Compound	Space group	System	Functional	Remark	Result	measured
Ta3Ti5Si8	Pmm2	-	rVV10	-	density of electronic states g(E) within roughly 0.4 eV on either side of the Fermi level 0.595 states/eV per atom	-
SnGeSb4Te8	C2/m	-	HSEsol	doubtful: the step to a band edge, which was taken from another method's bands, may not hold here	calculated Eg 0.29 eV	-
Sr7Ca	Fm-3m	-	GGA-PBE	-	incompressibility 13 GPa	-
ordered Hf0.6Ti0.4N	Immm	carbon incorporated on the nitrogen sublattice (site 3 of 3), 20% C	GGA-PBE	-	unit-cell parameter a 3.160 Å; cell parameter along the b axis 4.472 Å; unit cell dimension c 15.75 Å; average distance from the dopant site to its 6 nearest neighbors 2.196 Å; per-atom volume change ΔV/V0 1.321 %	-
D023-ZrGa3(1 0 0) surface	I4/mmm	4.0 Å film	GGA-PBE	-	nearest-neighbor distance averaged over all atoms 2.619 Å; vertical distance between the film's topmost and bottommost nuclei 2.884 Å; minimum atomic pair distance r_min 2.448 Å	-
BiSbSeTe2	R3m	sheet, 1 layer	PBE+D3	-	ΔHf -0.15 eV/atom	-
ordered Sc0.6In0.2Al0.2N	Imm2	-	r²SCAN	-	calculated Eg 1.25 eV	-
rock-salt hafnium mononitride(0 0 1) surface	-	15.9 Å film	SevenNet-0 (machine-learned potential)	-	surface energy σ 1.06 J/m^2	-
ordered Mg0.5Zn0.5O(0 0 1) surface	I4_1/amd	8.5 Å film	GGA-PBEsol	-	conduction band minimum below the vacuum level 3.19 eV	-
rock-salt yttrium mononitride(0 0 1) surface	Fm-3m	14.6 Å film	r²SCAN	-	conduction band minimum below the vacuum level 2.74 eV	-
Ga4Sb3P	P-43m	-	PET-OMat-S (machine-learned potential)	-	average volume per atom 27.6 Å^3/atom	-
ordered Ta0.5Nb0.5As0.5P0.5(0 1 0) surface	Imm2	5.1 Å film	r²SCAN	-	WF 4.50 eV	-
ordered CdAl2Se3.5S0.5	R3m	-	LDA	-	calculated Eg 1.48 eV	-
trigonal tellurium(0001) surface	P3_121	11.9 Å film	GGA-PBE	doubtful: the gap is so narrow that the bands may be crossed or inverted	calculated Eg 0.04 eV	bulk Te (hexagonal, P3121): band gap = 0.33 eV
TiIrO4	Cmmm	-	SevenNet-0 (machine-learned potential)	-	lowest ω_opt(Γ) (< 0 if imaginary) -142.2 cm-1	-
RuO2 (ruthenium(IV) oxide)	P4_2/mnm	(0 0 1)-oriented surface, 6.2 Å film	PET-OMat-S (machine-learned potential)	-	surface energy σ 1.70 J/m^2	-